According to transition-state theory on ωB97M-V//r²SCAN+rVV10, HfCl4 adsorbed on a full inhibitor layer of butylphosphonic acid (bound by BuPO3H2 + OH* → PC4H10O3* + H2O; 5.4 per nm²) on amorphous Al2O3 with 7.2 OH per nm² (1.11 nm² cell) (remark: not checked against measurements; one patch of a glass that a learned potential made; the reference layer relaxed to a lower form; the slab has a lower form; with estimated vibrations) has a base-10 logarithm of the rate constant for desorption of the intact molecule in s⁻¹ at 150 °C of 12.2.

According to r²SCAN ΔSCF on r²SCAN+rVV10 geometries, a C atom (bonded to 3 H and C) of intact adsorbed EtSH on bare GaAs(110) surface (coverage 0.74 × 10¹⁴ cm⁻²) (remark: its lab check passed, but had no case like this) has a binding energy E_b of the carbon 1s level with respect to the vacuum level of the surface without adsorbates (calibrated to one measured line) of 290.36 eV.

At the DFT-HSE06 level, As_O in monoclinic HfO2 (P2_1/c) (charge 0, spin 1/2, on the O site with 3 Hf at a mean 2.08 Å, about C1 symmetry, nucleus: O with 4 Hf at 2.16 to 2.24 Å, 2.79 Å from the atom with the most spin) (remark: this charge is never the stable one) shows a smallest-magnitude principal value of the ¹⁷O hyperfine tensor of -33.1 MHz, an intermediate-magnitude principal value of the ¹⁷O hyperfine tensor of -33.1 MHz, a ¹⁷O principal hyperfine coupling constant (largest in magnitude) of -63.4 MHz and a core correction A_1c to the ¹⁷O Fermi-contact hyperfine coupling of 7.96 MHz.

According to transition-state theory with Eckart tunneling on PW6B95-D3(BJ)//ωB97X-D3(BJ), the gas-phase reaction HfCpCl3 + HOSiH2OSiH2OH → Hf(OSiH2OSiH2OH)Cl3 + CpH (second reactant: a molecular model of a pair of neighbouring silanols; surface modeled: silica) (remark: not checked against measurements; a proton relay through the neighboring OH wasn't searched, and can be far lower; another of the model's groups binds in the highest saddle, which may lie too low) has a log10 of the high-pressure-limit rate constant (cm³ molecule⁻¹ s⁻¹) at 100 °C of -19.9, a log10 of the high-pressure-limit rate constant (cm³ molecule⁻¹ s⁻¹) at 200 °C of -19.4, a log10 of the high-pressure-limit rate constant (cm³ molecule⁻¹ s⁻¹) at 300 °C of -19.0 and a log10 of the high-pressure-limit rate constant (cm³ molecule⁻¹ s⁻¹) at 400 °C of -18.7.